Calculated properties

## fergusonite lutetium tantalate [C2/c, monoclinic]
r²SCAN+rVV10 results
theoretical bandgap: 4.60 eV

## K₂S₅ (potassium pentasulfide) [P2₁2₁2₁, orthorhombic]
DFT-HSE06 results
theoretical bandgap: 2.67 eV

## BiSeBr (bismuth selenobromide) [Pnma, orthorhombic]
DFT-HSE06 results
theoretical bandgap: 1.95 eV
observed: optical gap = 1.54 eV (light polarised E perpendicular to c)

## MoSi2-type Au₂Al
DFT-r2SCAN results
theoretical bandgap: 0.00 eV
observed: Au2Al (phase not stated): band gap = 0 eV (metallic, no gap)

## ScSeI [Pmmn, orthorhombic]
DFT-HSE06 results
theoretical bandgap: 2.27 eV

## hydrogen bromide phase III
DFT-HSE06 results
theoretical bandgap: 5.99 eV

## KIO₃ (potassium iodate) [P-42₁c, tetragonal]
DFT-HSE06 results
theoretical bandgap: 4.12 eV
observed: KIO3 (P1): optical gap = 4.02 eV (single crystal, 298 K, optical absorption edge)

## NaAgSe [P4/nmm, tetragonal]
DFT-HSE06 results
theoretical bandgap: 0.91 eV

## BaHg₂O₂ [Cmcm, orthorhombic]
G0W0 with spin-orbit coupling results
theoretical bandgap: 2.91 eV

## LiBCl₄ [P-42c, tetragonal]
r²SCAN+rVV10 results
theoretical bandgap: 6.55 eV

## WMo2O9 [Amm2]
r²SCAN+D4 results
theoretical bandgap: 0.00 eV

## BaPb3Cl8 [I4/mmm]
DFT-HSE06 results
theoretical bandgap: 4.29 eV

## LiMoBeB3 [Pmm2]
DFT-r2SCAN results
theoretical bandgap: 0.00 eV

## NaZr₂N₃ [Immm, orthorhombic]
DD-RSH-CAM with spin-orbit coupling results
theoretical bandgap: 1.86 eV

## ScOI (scandium oxyiodide) [C2/m, monoclinic]
evGW0 results
theoretical bandgap: 4.64 eV

## Ba₂CuPO [P6₃/mmc, hexagonal]
DFT-r2SCAN results
theoretical bandgap: 0.00 eV